First-principles data

- ZrSiO4 (space group I41/amd), Al on Si's site next to P on Si's site, in its lowest form at each charge: HSEsol (remark: not checked against measurements) charge-state +1 relaxation volume, Fermi level pinned to the valence band edge 3.3 Å³, relaxation volume ΔV_rel of the +1 charge state, Fermi energy at the conduction band edge 7.3 Å³
- silicon-I, Se–vacancy pair (Se_Si–V_Si), lowest-energy structure taken separately for each charge: r²SCAN (remark: the spin is unsure) Ω_rel at q = 0 -9.5 Å³, slope of the defect formation energy versus biaxial strain in the (001) plane (tensile positive) for charge state 0 72 meV/%, strain derivative of the defect formation energy for uniaxial stress along [110] (tensile strain positive), charge state 0, minimum over defect orientations 2 meV/%, strain sensitivity of the defect formation energy under [110] uniaxial tensile stress, signed maximum over orientations (q = 0) 66 meV/%
- 4H-silicon carbide (space group P63mc, hexagonal), Si-Si pair (Si_C–Si_C), lowest-energy structure taken separately for each charge: r²SCAN (remark: not checked against measurements) charge-state +1 relaxation volume, Fermi level pinned to the valence band edge 29.4 Å³, relaxation volume ΔV_rel of the +1 charge state, Fermi energy at the conduction band edge 29.8 Å³, dE_f/dε_∥ ((001) biaxial strain, tension positive, charge state +1, EF = E_VBM) -696 meV/%, strain derivative of the defect formation energy for uniaxial stress along [100] (tensile strain positive), charge state +1, EF at the VBM, minimum over defect orientations -339 meV/%, max. dE_f/dε over orientations (uniaxial stress ∥ [100], tensile ε > 0, q = +1, EF = E_VBM) -158 meV/%
- α-quartz germania, Al-P pair (Al_Ge–P_Ge), lowest-energy structure taken separately for each charge: HSE (remark: not checked against measurements) charge-state +1 relaxation volume, Fermi level pinned to the valence band edge -7.7 Å³, relaxation volume ΔV_rel of the +1 charge state, Fermi energy at the conduction band edge 1.3 Å³
- zincblende gallium(III) phosphide, interstitial In atom, in the lowest-energy configuration along its migration path: HSE (remark: a rival form or path lies close; not checked against measurements) charge-state +1 relaxation volume, Fermi level pinned to the valence band edge 31.1 Å³, relaxation volume ΔV_rel of the +1 charge state, Fermi energy at the conduction band edge 27.8 Å³
- Cu3Al intermetallic (space group Pmmn, orthorhombic), O at a vacancy of Cu near Cu on Al's site, in the setting with a < b: r²SCAN Ω_rel (supercell size: 192 sites) 1.5 Å³, nearest defect atom–Al distance 1.81 angstrom, QTAIM charge of the O defect atom -1.58 e
- rhombohedral LaAlO3 (space group R-3c), Ca on La's site next to a vacancy of O, in its lowest form at each charge: r²SCAN (remark: rough, as the host's stress is far from linear; the pair may not be bound; not checked against measurements) charge-state -1 relaxation volume, Fermi level pinned to the valence band edge -3.4 Å³, relaxation volume ΔV_rel of the -1 charge state, Fermi energy at the conduction band edge -2.5 Å³, dE_f/dε_∥ ((001) biaxial strain, tension positive, charge state -1, EF = E_VBM) 81 meV/%, strain derivative of the defect formation energy for uniaxial stress along [100] (tensile strain positive), charge state -1, EF at the VBM, minimum over defect orientations -29 meV/%, max. dE_f/dε over orientations (uniaxial stress ∥ [100], tensile ε > 0, q = -1, EF = E_VBM) 42 meV/%
- molybdenum phosphide (MoP) (space group P-6m2, hexagonal), interstitial B atom, most favorable position, B surrounded by 3 P and 6 Mo atoms: r²SCAN (remark: rough, from a coarse k-mesh) Ω_rel 4.0 Å³
- α-quartz silicon dioxide, Hf-N pair (Hf_Si–N_O), lowest-energy structure taken separately for each charge: r²SCAN (remark: the pair may not be bound; not checked against measurements) Ω_rel at q = 0 24.4 Å³
- zinc-blende ZnS (space group F-43m), Cr on Zn's site, in its lowest form at each charge: DD-r2SCAN (remark: not checked against measurements) charge-state -1 relaxation volume, Fermi level pinned to the valence band edge 4.0 Å³, relaxation volume ΔV_rel of the -1 charge state, Fermi energy at the conduction band edge -5.9 Å³, dE_f/dε_∥ ((001) biaxial strain, tension positive, charge state -1, EF = E_VBM) -16 meV/%, linear coefficient of E_f(ε) for uniaxial stress in the [110] direction, ε > 0 in tension, charge state -1, εF at the VBM -8 meV/%
- baddeleyite-type hafnia, Si-Y pair (Si_Hf–Y_Hf), lowest-energy structure taken separately for each charge: HSE (remark: not checked against measurements) charge-state -1 relaxation volume, Fermi level pinned to the valence band edge 9.9 Å³, relaxation volume ΔV_rel of the -1 charge state, Fermi energy at the conduction band edge 9.8 Å³, dE_f/dε_∥ ((001) biaxial strain, tension positive, charge state -1, EF = E_VBM) -30 meV/%, linear coefficient of E_f(ε) for uniaxial stress in the [100] direction, ε > 0 in tension, charge state -1, εF at the VBM -52 meV/%
- cubic Sc2O3 (space group Ia-3), N on O's site next to interstitial H, in its lowest form at each charge: DD-r2SCAN (remark: the pair may not be bound; not checked against measurements) charge-state -2 relaxation volume, Fermi level pinned to the valence band edge 7.5 Å³, relaxation volume ΔV_rel of the -2 charge state, Fermi energy at the conduction band edge 4.9 Å³, lowest (most negative or least positive) strain derivative of the formation energy among defect orientations, (001) biaxial tension, charge state -2, Fermi level at the valence band maximum -102 meV/%, (dE_f/dε_∥)_max over orientations, (001) biaxial strain, tension positive, q = -2, EF = E_VBM -98 meV/%, strain derivative of the defect formation energy for uniaxial stress along [110] (tensile strain positive), charge state -2, EF at the VBM, minimum over defect orientations -58 meV/%, max. dE_f/dε over orientations (uniaxial stress ∥ [110], tensile ε > 0, q = -2, EF = E_VBM) -17 meV/%
- wurtzite AlN (space group P63mc), Ca on Al's site next to Si on Al's site, in its lowest form at each charge: HSE (remark: the spin is unsure; the pair may not be bound; not checked against measurements) charge-state +2 relaxation volume, Fermi level pinned to the valence band edge 9.1 Å³, relaxation volume ΔV_rel of the +2 charge state, Fermi energy at the conduction band edge 23.1 Å³, dE_f/dε_∥ ((001) biaxial strain, tension positive, charge state +2, EF = E_VBM) -10 meV/%, strain derivative of the defect formation energy for uniaxial stress along [100] (tensile strain positive), charge state +2, EF at the VBM, minimum over defect orientations -27 meV/%, max. dE_f/dε over orientations (uniaxial stress ∥ [100], tensile ε > 0, q = +2, EF = E_VBM) 10 meV/%
- B1 magnesia, Li-Sc pair (Li_Mg–Sc_Mg), lowest-energy structure taken separately for each charge: HSEsol (remark: not checked against measurements) charge-state +1 relaxation volume, Fermi level pinned to the valence band edge 4.1 Å³, relaxation volume ΔV_rel of the +1 charge state, Fermi energy at the conduction band edge 14.2 Å³
- Ag (space group Fm-3m), Mo on Ag's site next to a vacancy of Ag, in the lowest form on its migration path: r²SCAN (remark: a rival form or path lies close; the same calculation in PBEsol missed its lab check) Ω_rel -3.5 Å³
- Ta4N5 (space group I4/m), H trapped at a vacancy of Ta, H next to 1 N: r²SCAN (remark: rough, from a coarse k-mesh) Ω_rel 0.0 Å³
- zincblende gallium(III) arsenide, Te-H pair (Te_As–H_i), lowest-energy structure taken separately for each charge: r²SCAN Ω_rel at q = 0 15.7 Å³, slope of the defect formation energy versus biaxial strain in the (001) plane (tensile positive) for charge state 0 -81 meV/%, strain derivative of the defect formation energy for uniaxial stress along [110] (tensile strain positive), charge state 0, minimum over defect orientations -42 meV/%, strain sensitivity of the defect formation energy under [110] uniaxial tensile stress, signed maximum over orientations (q = 0) -38 meV/%
- tantalum mononitride (TaN) (space group P-62m, hexagonal), B interstitial migration, equilibrium configuration B replacing N (host N ejected), highest transition state on the [001] path, 1-fold N coordination, N sublattice displaced off ideal sites: r²SCAN (remark: rough, from a coarse k-mesh) Ω_rel 11.2 Å³
- zincblende boron nitride, interstitial Si atom, in the lowest-energy configuration along its migration path: HSE (remark: not checked against measurements) Ω_rel at q = 0 17.7 Å³